Calculated properties

## beta-Ga2O3, pair made of Ge incorporated on the Ga sublattice and N incorporated on the O sublattice, charge +1, spin 1/2, on the Ga site with 4 O at a mean 1.84 Å and the O site with 3 Ga at a mean 1.87 Å, about C1 symmetry, nucleus: Ga with 3 O at 1.83 to 1.86 Å and 1 N at 1.91 Å, 1.91 Å from the atom with the most spin
r2SCAN on HSE06 geometries results
remark: the isotropic part lacks core polarization; in a test radical the isotropic part was over 25% off the all-electron value
isotropic ⁶⁹Ga hyperfine coupling a: -107 MHz
axial ⁶⁹Ga hyperfine coupling b (A∥ = a + 2b): 2.39 MHz

## O-site Cl dopant in amorphous InGaZnO (In/Ga/Zn = 4/2/3), site-averaged
HSE06 (relaxed in HSE06) + transition-state theory with r2SCAN prefactors results
remark: a learned potential made the glass; not checked against measurements; a lower hop is often missed; one hop doesn't show how mobile it is
log10 of the lowest-barrier hop's rate per second (charge +1, Cl moves to another place, at 100 °C): -8.5
log10 of the lowest-barrier hop's rate per second (charge +1, Cl moves to another place, at 250 °C): -2.5
log10 of the lowest-barrier hop's rate per second (charge +1, Cl moves to another place, at 400 °C): 0.8

## silicon (100) surface in the 2×1 reconstruction with one fluorine atom at each end of every dimer, etch step (*Ge)(*Si)(*SiF)SiF + F2(g) → (*Si)(*SiF)SiF2 + *GeF (F2 breaking the Si-Ge back bond; Ge in place of one of the site's Si neighbours), in-plane cell area of 1.18 nm²
HSE06-D3(BJ)//r2SCAN+rVV10 results
remark: its k-points omit Γ, so the gap may be too wide
theoretical gap of the thin slab with its surface states (before the step): 1.88 eV
highest occupied level of the slab (before the step, relative to vacuum): -7.09 eV
lowest unoccupied level of the slab (before the step, relative to vacuum): -5.20 eV
theoretical gap of the thin slab with its surface states (after the step, with any gaseous product gone): 2.08 eV
highest occupied level of the slab (after the step, with any gaseous product gone, relative to vacuum): -7.35 eV
lowest unoccupied level of the slab (after the step, with any gaseous product gone, relative to vacuum): -5.26 eV

## orthorhombic Al6Re (Cmcm, #63), pair made of an O interstitial defect and a vacant Al site, vacancy on the 8g Al site, in a hole beside the vacant site
PBEsol + defect scattering theory results
remark: not checked against measurements; only the initial slope, as a whole at.% may add far less
residual resistivity in the dilute limit (averaged over directions): 65.9 μΩ cm per at.%

## aqueous species WOF4(OH)²⁻, S = 1/2 state in an octahedral environment
ωB97M-V/SMD//B3LYP-D4 with no outer waters results
HOMO energy: -7.076 eV
LUMO energy (may be a diffuse state): 1.085 eV
continuum solvation energy: -862.8 kJ/mol
dipole moment (about the center of mass): 3.01 D

## Zn2SnO4 (P4122) with Ta on 6.25% of the Zn sites (1.5×10²¹ cm⁻³), periodic array of neutral dopants, site beside 6 O, at the undoped r2SCAN lattice, site symmetry 1, no spin-orbit coupling
HSE06 on r2SCAN geometries results
remark: not checked against measurements
theoretical band gap of the undoped host: 3.226 eV
theoretical gap between the doped cell's filled and empty bands (at the sampled k-points): 0.234 eV

## a shorted capacitor of polar (Pca21) HfO2 (001) between Ti-ended TiN(111) electrodes, 8 cation planes thick, rock-salt TiN strained to fit the film, abrupt single-domain model, polarization counted from cubic fluorite, with 1 O removed for each outermost cation at its top interface
PBEsol on r2SCAN+rVV10 geometries results
remark: not checked against measurements; electrons in the film probably pin an interface's barrier; such voltages were far off in lab checks, mostly with the wrong sign
built-in voltage (top electron barrier minus bottom, at zero displacement field): -0.30 V

## bare wurtzite ZnO(10-10), recoil ejection of O from the surface, O on top of the slab, bound to the surface by 3 O-Zn bonds, kicked 50° off the outward normal along a random unobstructed azimuth, 1.34 nm² lateral cell, 0 K
RPBE on r2SCAN geometries results
remark: not checked against measurements
frozen-atom removal energy (to take neutral O far away with every atom frozen): 5.47 eV

## gaseous PdCp, name: (cyclopentadienyl)palladium
binary-encounter-Bethe (BEB) theory on G0W0 levels//ωB97X-D3(BJ) results
remark: not checked against measurements; a structure keeps a stray imaginary mode
electron-impact ionization rate coefficient (Maxwellian electrons, kT = 2 eV): 1.6e-15 m³/s
electron-impact ionization rate coefficient (Maxwellian electrons, kT = 3 eV): 8.4e-15 m³/s
electron-impact ionization rate coefficient (Maxwellian electrons, kT = 5 eV): 4e-14 m³/s
electron-impact ionization rate coefficient (Maxwellian electrons, kT = 10 eV): 1.7e-13 m³/s

## breaking of the Si-N bond by F⁻(aq) in silicon nitride modeled as the cluster SiF3-N(SiH3)2, with 4 extra explicit water molecules and 1 M etchant, via an associative route
ωB97M-V/SMD//B3LYP-D4 results
remark: this method missed its lab check
electronic energy of the reactant complex relative to the separated reactants: -32.7 kJ/mol
electronic energy of the first intermediate relative to the separated reactants (adduct): -107.1 kJ/mol
electronic energy of the second transition state relative to the separated reactants (Si-O forms): -84.1 kJ/mol
electronic energy of the second intermediate relative to the separated reactants (adduct): -102.2 kJ/mol
electronic energy of the third transition state relative to the separated reactants (3 H transfers): -54.6 kJ/mol
electronic energy of the third intermediate relative to the separated reactants (adduct): -120.3 kJ/mol

## out-diffusion of nitrogen at the stepped (10-15) surface of ruthenium, 5 N adatoms per cell (4.9 per nm²), the least tightly bound one going from its lowest-energy absorbed state 2.15–4.3 Å deep to the lowest-energy one up to 2.15 Å deep, the rest staying on the surface
rev-vdW-DF2 results
remark: not checked against measurements; not the effective barrier, as the route passes a lower minimum that would trap the atom
energy of the saddle point relative to the starting site (without zero-point energy): 1.05 eV

## HCO on Ir(211) in the presence of preadsorbed Cp (1.6 × 10¹⁴ cm⁻²), A = 1.82 nm²
optB88-vdW//rev-vdW-DF2 results
remark: the same calculation in rev-vdW-DF2 missed its lab check on clean surfaces
formation energy (against CH4(g), H2O(g) and H2(g)): 0.64 eV

## all-amorphous HfO2-on-InGa3Zn2O8 stack, Hf atom (bonded to 6 O at 2.04 to 2.22 Å; 5.2 Å from the defect's centre; at the interface) at an O vacancy with added N (charge +4; spin moment 1 μB; at the interface) in a stack
HSE06 ΔSCF results
remark: atoms' shifts narrowly missed their lab check; one small model of the interface; the mean of any spin-split line; includes a wider rearrangement of the stack; atoms move off their sites; the frozen core made Hf's shifts 21% too large in test molecules
core-level Hf 4f binding-energy shift (relative to the same atom without the defect): 0.97 eV

## CH3C(O)O(a) → CH2C(O)O(a) + H(a) on the Pt(111) facet
harmonic transition-state theory on r2SCAN+rVV10//rev-vdW-DF2 results
remark: the same calculation in rev-vdW-DF2 missed its lab check on barriers
log10 of the forward rate constant in s⁻¹ (200 °C): -0.7
log10 of the forward rate constant in s⁻¹ (300 °C): 1.5
log10 of the forward rate constant in s⁻¹ (400 °C): 3.1
log10 of the backward rate constant in s⁻¹ (300 °C, per site at unit coverages): 4.8

## AlH(CH3)2(ads) → Al(CH3)2(ads) + H(ads) on Al3Ta(110) (Al termination, Br precoverage 7.2 nm⁻²), A = 1.4 nm²
optB88-vdW//rev-vdW-DF2 results
remark: the same calculation in rev-vdW-DF2 missed its lab check on clean surfaces' barriers; the layer has a lower arrangement that the search missed; the barrier may be too high, as the path starts above the reactants' lowest state; the saddle has no imaginary mode on a rigid slab; the surface itself rearranges; counts from the reactant's rearranged layer; the top may be too high, as its layer is in a higher form than the reactant's; may include a further rebuilding of the surface; it binds differently on the clean surface
energy of the transition state less that on the clean surface, both relative to the gas: 1.27 eV

## amorphous In-Ga-Zn oxide (In:Ga:Zn = 3:1:2), O atom (of a hydroxyl; neighbours Ga at 1.86 Å (which has 5 O), In at 2.11 Å (6 O); H at 1.015 Å; 1.01 Å from the defect) at interstitial H (charge +1; as a hydroxyl; nearest metals Ga at 2.3 Å, In at 2.7 Å, In at 2.7 Å, In at 2.9 Å and In at 2.9 Å)
LAK ΔSCF on r2SCAN geometries results
remark: a learned potential made the glass; includes a lasting rearrangement of the glass; without the cell's charged background, about 0.2 eV higher per unit of positive charge
core-level O 1s binding-energy shift (relative to its element's mean in the defect-free film): 0.88 eV

## an extra Y atom in hydrogenated amorphous silicon carbonitride (SiCN:H) with 21% H, charge +1, mean over cells
DFT-r2SCAN results
remark: the glass is a bond-switching model
Bader charge of Y (at the transition state of migration): 1.97 e
net spin moment (at the transition state of migration): 0.0 μB
distance from Y to its nearest atom (at the transition state of migration): 2.02 Å
strain energy of the glass (at the transition state of migration): 3.77 eV

## α-cristobalite SiO2(101) with 4.9 single silanols per nm², band of the O-H stretch of OH bonded to Hf and O (one mode per cell) at the reacting site after the step O-HfCl3* + H2O2 → O-HfCl2(OOH)* + HCl (earlier: HfCl4 binds at O-H and loses Cl as HCl), 1.6 nm² cell
rev-vdW-DF2 results
remark: the product may have lower forms
mean length of the stretching bonds: 0.984 Å

## ZB InP, pair made of Be incorporated on the In sublattice and a P-on-In antisite defect, charge -1, atom: P with 4 P at 2.29 to 2.85 Å, part of the defect
HSE06 ΔSCF on r2SCAN geometries results
remark: such values missed their lab check, which had only other elements; one k-point can split like atoms by about 0.3 eV
core-level P 2p binding-energy shift (relative to the perfect crystal): 1.36 eV

## Si44O66 model of amorphous SiOₓ with x = 1.5, reaction Si-O + HCl → Si-Cl + H-O of one molecule with one Si-O bond, at one 1.63 Å bond picked as typical, with the attacked Si bonded to 3 O and 1 Si, and the leaving O to 2 Si at an angle of 146° to the bond, in the product
r2SCAN+rVV10 results
remark: the glass is a bond-switching model; the attacked bond doesn't fully break
Bader charge of the attacked Si: 2.66 e
Bader charge of the leaving O: -1.53 e
Bader charge of the molecule's Cl: -0.76 e
Bader charge of the transferred H: 0.68 e

## periclase (MgO), pair made of Ga incorporated on the Mg sublattice and Li incorporated on the Mg sublattice, charge +1, spin 1/2, about Cs symmetry, nucleus: Mg with 6 O at 2.00 to 2.22 Å, 2.22 Å from the atom with the most spin
DFT-HSE06 results
remark: HSE06, which gave the structure, may spread the hole too far; the isotropic part lacks core polarization
isotropic ²⁵Mg hyperfine coupling a: 6.28 MHz
axial ²⁵Mg hyperfine coupling b (A∥ = a + 2b): -0.63 MHz

## wurtzite AlN with B on 4.17% of the cation sites and La on 4.17% of the cation sites, stress-free, one quasi-random Al44B2La2N48 cell
HSE06 on r2SCAN+rVV10 geometries results
remark: this method missed its lab check
theoretical band gap (counting any defect levels): 4.8 eV

## reaction Hf(N(CH3)2)(NH3)(Cp)* → Hf(N(CH3)2)(NH2)(Cp)* + H* on Hf/N-terminated HfN(100)
r2SCAN+rVV10//rev-vdW-DF2 results
remark: the same calculation in rev-vdW-DF2 missed its lab check; the barrier may be too low, as DFT didn't follow the whole path
activation barrier from the adsorbed reactant: 0.51 eV

## dissociation of adsorbed MoO2Br2 into adsorbed MoO2Br and Br on H-precovered Mo(321) (10.8 H atoms per nm²), A = 1.11 nm²
r2SCAN+rVV10//rev-vdW-DF2 results
remark: the same calculation in rev-vdW-DF2 missed its lab check on clean surfaces' barriers; the layer rearranges into a higher form than its reference, and a lower one may exist
energy of the transition state relative to the gas-phase reactant: -5.43 eV